DFT results

We ran DFT-r2SCAN on the (010) surface of BiPO4 [P21/m] (ending in O over BiPO2, from the bulk band edges) and found that its electron affinity is 3.28 eV.
We ran DFT-HSE06 on the (101̄1) face of Ga₂Al₄O₉ [P3̄c1, no. 165] (outermost layer 3 O, subsurface GaAl₂, from the bulk band edges) and found that its electron affinity is 2.65 eV.
We ran DFT-r2SCAN on the (1 0 0) face of NaGaH₄ [Cmcm, no. 63] (outermost layer H, subsurface NaGaH₂, from the bulk band edges) and found that its electron affinity is 1.71 eV.
We ran DFT-r2SCAN on the (0 0 1) face of Ba₄ZrN₄ [P1̄, no. 2] (outermost layer Ba, subsurface BaN₂, from the bulk band edges) (remark: The ionisation energy lies outside the usual range, so it may be wrong) and found that its electron affinity is -0.22 eV.